With r²SCAN, we obtain for TiSbS2 (C2/c, monoclinic) an ε2 at 0.5 eV excluding the intraband (Drude) term of 32, an ε2 at 0.75 eV excluding the intraband (Drude) term of 25, an ε2 at 1 eV excluding the intraband (Drude) term of 30, an ε2 at 1.25 eV excluding the intraband (Drude) term of 20, an ε2 at 1.5 eV excluding the intraband (Drude) term of 14 and an ε2 at 2 eV excluding the intraband (Drude) term of 9.0.